When the (010) surface of Ta2WMo in Immm (6.9 Å film) is calculated with SevenNet-0 (machine-learned potential), the E_surf is 2.80 J m-2.
We ran DFT-LDA on the (001) surface plane of W₂Mo in I4/mmm (film thickness 18.9 Å) (remark: doubtful: it includes the strain energy of another functional's geometry) and found that its E_surf is 4.42 J m-2.
Experiment gives Pd (fcc, Fm-3m) a mean surface energy of 2.1 J/m². We ran GGA-PBEsol on the (001) surface of Pd in Fm-3m (7.8 Å film) and found that its E_surf is 1.93 J m-2.
When the (11-20) surface of CdZnSeTe in R3m (4.3 Å film) is calculated with PET-OMat-S (machine-learned potential), the E_surf is 0.19 J m-2.
We ran AM05 on the (001) surface plane of HfZr₃O₈ in Immm (film thickness 10.4 Å) (remark: doubtful: it includes the strain energy of another functional's geometry) and found that its E_surf is 1.08 J m-2.
When the (11-20) surface plane of ferroelectric LiNbO₃ in R3c (film thickness 5.2 Å) is calculated with r²SCAN (remark: doubtful: it includes the strain energy of another functional's geometry), the E_surf is 1.05 J m-2.
We ran r²SCAN+rVV10 on the (001) surface plane of karrooite (MgTi₂O₅) in Cmcm (film thickness 15.2 Å) (remark: doubtful: it includes the strain energy of another functional's geometry) and found that its E_surf is 1.58 J m-2.
We ran PET-OMat-S (machine-learned potential) on the (11-20) surface of Ge5Si2C3 in R3m (5.2 Å film) and found that its E_surf is 0.71 J m-2.
We ran MACE-MPA-0 (machine-learned potential) on the (001) surface of CoCu5 in P2/m (6.2 Å film) and found that its E_surf is 1.26 J m-2.
We ran r²SCAN on the (110) surface plane of RuNiAl₂ in P4/mmm (film thickness 10.5 Å) and found that its E_surf is 2.15 J m-2.
We ran GGA-PBEsol on the (100) surface of CoNi2Si6 in I4/mmm (7.6 Å film) and found that its E_surf is 1.63 J m-2.
We ran MACE-MPA-0 (machine-learned potential) on the (110) surface plane of B2 NiAl in Pm-3m (film thickness 12.1 Å) and found that its E_surf is 1.57 J m-2.